{"formula": "monoclinic In₄Ga₄P₃As₅", "sg": "No. 6", "case": "substitutional Si impurity at the As site (site 3 of 5), sublattice concentration 1/10", "xc": "hybrid DFT (HSE06)", "remark": "doubtful", "energy of substitution [eV]": 1.9}
{"formula": "orthorhombic InGaAs₂", "sg": "No. 25", "case": "substitutional P impurity at the As site (next to 3 Ga and 1 In), sublattice concentration 1/12", "xc": "hybrid DFT (HSE06)", "energy of substitution [eV]": 0.0}
{"formula": "ZnTe", "sg": "F-43m", "case": "Mn substituting for Zn, 1 in 16", "xc": "DFT (r2SCAN)", "energy of substitution [eV]": 0.0}
{"formula": "monoclinic titanium trisulphide (TiS₃)", "sg": "No. 11", "case": "substitutional Ge impurity at the S site (site 2 of 3), sublattice concentration 1/24", "xc": "SevenNet-l3i5 (machine-learned potential)", "remark": "doubtful: it includes the strain energy of another functional's geometry", "energy of substitution [eV]": 0.8}
{"formula": "Pd5Au2Cu", "sg": "I4/mmm", "case": "Pt substituting for Pd (next to 4 Au and 8 Pd), 1 in 20", "xc": "DFT-LDA", "remark": "doubtful: it includes the strain energy of another functional's geometry", "energy of substitution [eV]": 0.0}
{"formula": "Ta4Mo3", "sg": "R-3m", "case": "Hf substituting for Ta (site 1 of 2), 1 in 16", "xc": "OFR2", "remark": "doubtful: it includes the strain energy of another functional's geometry", "energy of substitution [eV]": 0.5}
{"formula": "rock-salt GaTe", "sg": "Fm-3m", "case": "Zn substituting for Ga, 1 in 27", "xc": "DFT-LDA", "remark": "doubtful: it includes the strain energy of another functional's geometry", "energy of substitution [eV]": -0.2}
{"formula": "orthorhombic Cu₂HgSiS₄", "sg": "No. 31", "case": "substitutional As impurity at the Si site, sublattice concentration 1/4", "xc": "hybrid DFT (HSE06)", "remark": "doubtful: it includes the strain energy of another functional's geometry", "energy of substitution [eV]": 3.2}
{"formula": "B20 RuGe", "case": "substitutional Se impurity at the Ru site, sublattice concentration 1/16", "xc": "DFT (PBEsol)", "energy of substitution [eV]": 2.7}
{"formula": "Ga4TeSe3", "sg": "Pmn21", "case": "S substituting for Te, 1 in 4", "xc": "DFT-LDA", "remark": "doubtful: it includes the strain energy of another functional's geometry", "energy of substitution [eV]": -0.9}
{"formula": "orthorhombic YPt₅Pd₂", "sg": "No. 55", "case": "substitutional Cu impurity at the Pd site, sublattice concentration 1/8", "xc": "DFT (r2SCAN)", "energy of substitution [eV]": 0.0}
{"formula": "4H-carborundum", "case": "substitutional Ge impurity at the Si site (site 2 of 2), sublattice concentration 1/16", "xc": "hybrid DFT (HSE06)", "remark": "doubtful: it includes the strain energy of another functional's geometry", "energy of substitution [eV]": 1.4}
{"formula": "monoclinic Ge₈S₃Se₄Te", "sg": "No. 8", "case": "substitutional Sb impurity at the Se site (site 2 of 4), sublattice concentration 1/12", "xc": "PET-OMAD-S (machine-learned potential)", "energy of substitution [eV]": 1.0}
{"formula": "tetragonal CaPt₃B", "sg": "No. 99", "case": "substitutional O impurity at the B site, sublattice concentration 1/8", "xc": "DFT (PBEsol)", "remark": "doubtful", "energy of substitution [eV]": 1.0}
{"formula": "titania-II", "sg": "No. 60", "case": "substitutional La impurity at the Ti site, sublattice concentration 1/8", "xc": "r2SCAN+D3(BJ)-ATM", "energy of substitution [eV]": 2.8}
{"formula": "monoclinic Mo₂Se₃Te", "sg": "No. 6", "case": "substitutional In impurity at the Mo site (next to 2 Mo, 5 Se and 1 Te), sublattice concentration 1/8", "xc": "r2SCAN+D3(BJ)", "energy of substitution [eV]": 1.7}
{"formula": "TaPd", "sg": "P4/nmm", "case": "Sb substituting for Ta, 1 in 16", "xc": "DFT (PBEsol)", "energy of substitution [eV]": 0.1}
{"formula": "tetragonal AgSn₂", "sg": "No. 139", "case": "substitutional Ga impurity at the Sn site, sublattice concentration 1/18", "xc": "hybrid DFT (HSE06)", "energy of substitution [eV]": 0.0}
{"formula": "chalcopyrite zinc germanium diarsenide", "case": "substitutional P impurity at the Zn site, sublattice concentration 1/16", "xc": "DFT (PBEsol)", "remark": "doubtful", "energy of substitution [eV]": 2.5}
{"formula": "beta-selenium(IV) oxide", "case": "substitutional vanadium impurity at the Se site (site 2 of 2), sublattice concentration 1/8", "xc": "DFT (r2SCAN)", "remark": "doubtful: it includes the strain energy of another functional's geometry", "energy of substitution [eV]": -4.8}
{"formula": "cubic strontium aluminum niobate (Sr₂AlNbO₆)", "sg": "No. 225", "case": "substitutional Sn impurity at the Nb site, sublattice concentration 1/4", "xc": "DFT (PBEsol)", "energy of substitution [eV]": 6.1}
{"formula": "CuBO2", "sg": "I-42d", "case": "In substituting for B, 1 in 10", "xc": "hybrid DFT (HSE06)", "remark": "doubtful: it includes the strain energy of another functional's geometry", "energy of substitution [eV]": 3.9}
{"formula": "monoclinic Nb₃MoRu", "sg": "No. 15", "case": "substitutional W impurity at the Mo site, sublattice concentration 1/6", "xc": "hybrid DFT (HSE06)", "energy of substitution [eV]": 0.4}
{"formula": "stibnite antimony(III) sulfide", "case": "substitutional Se impurity at the Sb site (5-fold site), sublattice concentration 1/16", "xc": "hybrid DFT (HSE06)", "remark": "doubtful: it includes the strain energy of another functional's geometry", "energy of substitution [eV]": 2.4}
{"formula": "cubic Rb₂LiAlH₆", "sg": "No. 225", "case": "substitutional K impurity at the Rb site, sublattice concentration 1/8", "xc": "BLYP+D3", "remark": "doubtful: it includes the strain energy of another functional's geometry", "energy of substitution [eV]": -0.1}
{"formula": "CoNi3Cu2Al6", "sg": "Amm2", "case": "Ga substituting for Al (next to 6 Al, 2 Cu and 6 Ni), 1 in 12", "xc": "r2SCAN+rVV10+SOC", "remark": "doubtful: it includes the strain energy of another functional's geometry", "energy of substitution [eV]": 0.5}
{"formula": "1T-tantalum(IV) sulfide", "case": "substitutional Pb impurity at the Ta site, sublattice concentration 1/18", "xc": "rVV10", "energy of substitution [eV]": 3.4}
{"formula": "rutile stannic oxide", "case": "substitutional Cu impurity at the Sn site, sublattice concentration 1/8", "xc": "DFT (PBEsol)", "energy of substitution [eV]": 5.9}
{"formula": "cubic Zr₆AuGa", "sg": "No. 200", "case": "substitutional Zn impurity at the Ga site, sublattice concentration 1/4", "xc": "MACE-MPA-0 (machine-learned potential)", "energy of substitution [eV]": 0.9}
{"formula": "orthorhombic Cu₂HgGeS₂Te₂", "sg": "No. 42", "case": "substitutional Mg impurity at the Cu site, sublattice concentration 1/8", "xc": "vdW-DF-cx", "remark": "doubtful: it includes the strain energy of another functional's geometry", "energy of substitution [eV]": -1.5}
{"formula": "CaZnHf2N4", "sg": "Cmcm", "case": "Li substituting for Zn, 1 in 4", "xc": "TM", "remark": "doubtful: it includes the strain energy of another functional's geometry", "energy of substitution [eV]": -0.4}
{"formula": "tetragonal MgCd₂HgTe₄", "sg": "No. 121", "case": "substitutional Ga impurity at the Hg site, sublattice concentration 1/4", "xc": "DFT (PBEsol)", "remark": "doubtful", "energy of substitution [eV]": 0.3}